Calculations on Rb₄Ta₃SbO₁₂ (space group C2, #5) with DFT (r2SCAN) yield a theoretical density of 5.97 g/cm3, a decomposition energy ΔEd (compound minus competing phases) of 1 meV atom⁻¹ and a cohesive energy of 5.75 eV/atom.
With DFT (r2SCAN), we obtain for SrY₅As₄ (space group R3̄m, #166) (remark: the magnetic order is undecided) a maximum local magnetic moment of 0.32 Bohr magnetons, a magnetization of 0.01 T, an absolute value of the spin polarization at EF of 16 % and an energy by which FM order is favored over the best competing order of 0.0 meV per magnetic atom.
With DFT-PBE, we obtain for KGeClF2 (space group P21/m) a calculated smallest direct gap of 3.69 eV.
With DFT (r2SCAN), we obtain for La₄As₃ (space group I4̄3d, #220) an E_f of -1.5 eV/atom.
With PBEsol, quasi-harmonic to first order, we obtain for Mg₂Ir₃Ge (space group P6₃/mmc, #194) an average linear thermal expansion coefficient at room temperature (PBEsol) of 10.2 10⁻⁶/K, an average linear thermal expansion coefficient from 300 to 1000 K calculated with PBEsol of 10.7 10⁻⁶/K, an average Grüneisen parameter at room temperature (PBEsol) of 2.21 and a PBEsol temperature derivative of pressure at constant volume at room temperature of 5.57 MPa/K.
With DFT (r2SCAN), we obtain for BiZnO₃ (space group R3, #146) a theoretical density of 8.36 g/cm3, a decomposition energy ΔEd (compound minus competing phases) of 61 meV atom⁻¹ and a cohesive energy of 3.71 eV/atom.
With DFT (r2SCAN), we obtain for Mo₄Ni₃Al₅B₄ (space group Pmmm, #47) a V/N of 11 Å³/atom.
With hybrid DFT (HSE06), we obtain for Sr₂SnCl₆ (space group P6̄2m, #189) a calculated electronic band gap of 4.2 eV.
Calculations on ZnSe₆ (space group C2, #5) with r2SCAN+rVV10 yield a theoretical density of 4.97 g/cm3 and a cohesive energy of 2.71 eV/atom.
Calculations on bismuth phosphate (BiPO₄) (space group I4₁/amd, #141) with r2SCAN+rVV10 yield an E_f of -2.1 eV/atom. When BiPO4 (monoclinic, P21/c) is measured, the formation enthalpy is -1173 kJ/mol.
With HSE06+D3, we obtain for antimony trifluoride (SbF₃) (space group C2/c, #15) an E_f of -2.3 eV/atom. In experiments on SbF3 (Ama2), the formation enthalpy is -216.6 kcal/mol (298 K).
Calculations on NaMgPt2 (space group P4/mmm) with DFT-PBE yield a V/N of 17 Å³/atom.
Calculations on La₂H₃ (space group P3̄m1, #164) with r2SCAN+rVV10 yield a theoretical density of 5.70 g/cm3, a decomposition energy ΔEd (compound minus competing phases) of 93 meV atom⁻¹, a cohesive energy of 3.68 eV/atom and a DOS at the Fermi level of 0.48 per eV per atom.
Calculations on HfNiIr₆ (space group P4/mmm, #123) with DFT (r2SCAN) (remark: the magnetic order is undecided) yield a maximum local magnetic moment of 0.77 Bohr magnetons, a magnetization of 0.00 T, an absolute value of the spin polarization at EF of 0.0 % and an energy by which FM order is favored over the best competing order of 0.0 meV per magnetic atom.
Calculations on alpha-tin tungstate with DFT (r2SCAN) yield a theoretical density of 7.36 g/cm3, a decomposition energy ΔEd (compound minus competing phases) of 2 meV atom⁻¹ and a cohesive energy of 5.79 eV/atom.
Calculations on LuBi₂O₄Br (space group P4/mmm, #123) with r2SCAN+rVV10 yield a theoretical density of 9.11 g/cm3, a decomposition energy ΔEd (compound minus competing phases) of -59 meV atom⁻¹ and a cohesive energy of 5.03 eV/atom.
Calculations on Sr₂IrH₅ (space group I4mm, #107) with DFT (r2SCAN) yield an E_f of -0.7 eV/atom.
With DFT (r2SCAN), we obtain for Zn₃S₄ (space group C2/c, #15) a theoretical density of 3.80 g/cm3 and a cohesive energy of 3.04 eV/atom.
With r2SCAN+rVV10, we obtain for TlCrSn₂Se₆ (space group Cmcm, #63) a calculated electronic band gap of 0.7 eV.
With r2SCAN+rVV10, we obtain for SiS₄ (space group I4₁/amd, #141) (gap: HSE06, wavelength: 589, thickness: 500) a calculated Kane energy parameter of the lowest vertical band-to-band transition of 0.00 eV.
With hybrid DFT (HSE06), we obtain for KBi₃O₄I₂ (space group Cm, #8) a net spin moment of 0.0 Bohr magnetons per atom.
With DFT (r2SCAN), we obtain for antiperovskite Sc3InN (space group Pm-3m) an E_f of -1.3 eV/atom.
With r2SCAN+rVV10, we obtain for LiHgBS3 (space group Cc) a V/N of 20 Å³/atom.
Calculations on erbium pyrogermanate (Er₂Ge₂O₇) (space group C2/m, #12) with DFT (r2SCAN) (remark: 4f moments left out) yield a net spin moment of 0.0 Bohr magnetons per atom.